DFT results

crystal, case, functional, remark, result
amorphous gallium zinc oxide with an atomic Ga:Zn ratio of 2:1, "Ga atom (bonded to 4 O; 3.94 Å from the defect) at interstitial H (charge +1; as a hydroxyl; nearest metals Ga at 2.3 Å, Zn at 2.4 Å, Ga at 2.5 Å, Ga at 2.5 Å and Zn at 2.6 Å)", HSE06 on r2SCAN geometries, such values missed their lab check; a learned potential made the glass, C_Q (e²qQ/h) of ⁷¹Ga -23.0 MHz
amorphous gallium zinc oxide with an atomic Ga:Zn ratio of 5:1, "Ga atom (with a share of the trapped electrons; neighbours O at 1.90, 1.90 and 1.95 Å; nearest metal Ga at 2.56 Å; 1.46 Å from the defect) at an O vacancy with one H 2.9 Å away (charge -1; as H on metal; the missing O was bonded to 3 Ga; the metals nearest to the vacant site are Ga at 1.5 Å, Ga at 1.6 Å, Ga at 2.1 Å, Ga at 3.1 Å and Ga at 3.5 Å)", r2SCAN, such values missed their lab check; a learned potential made the glass; metals trap two of the electrons, C_Q (e²qQ/h) of ⁷¹Ga -14.5 MHz; quadrupolar asymmetry parameter ηQ 0.75
amorphous indium gallium oxide with an atomic In:Ga ratio of 1:5, "Ga atom (bonded to 4 O at 1.81 to 1.86 Å) (the lower in coupling of 2 such), melt-quench model no. 3, without defects", r2SCAN with semicore states, such values missed their lab check; a learned potential made the glass, C_Q (e²qQ/h) of ⁷¹Ga -17.9 MHz
amorphous indium gallium oxide with an atomic In:Ga ratio of 1:2, "Ga atom (bonded to 4 O at 1.77 to 1.97 Å), melt-quench model no. 6, without defects", r2SCAN with semicore states, such values missed their lab check; a learned potential made the glass, C_Q (e²qQ/h) of ⁷¹Ga -30.5 MHz
amorphous phase of In-Ga-Zn-O with 1:4:1 cation stoichiometry, "Ga atom (bonded to 4 O; 3.30 Å from the defect) at an O vacancy holding one H (charge -1; as H on metal; the missing O was bonded to 3 Ga; nearest metals Ga at 1.5 Å, Ga at 2.1 Å, Ga at 2.4 Å, Ga at 3.7 Å and Ga at 3.8 Å)", r2SCAN, "such values missed their lab check; a learned potential made the glass; metals trap two of the electrons, and in HSE06 such forms are almost never as stable as charge +1", C_Q (e²qQ/h) of ⁷¹Ga 27.0 MHz; quadrupolar asymmetry parameter ηQ 0.34